DFT results

C2H12Ga2N2 (P21/c), under 0.5 GPa by TASK → theoretical min. direct gap 6.620 eV
SbSeBr (antimony selenobromide) (P63mc), using the SbSeCl cell parameters by DSH → theoretical min. direct gap 1.411 eV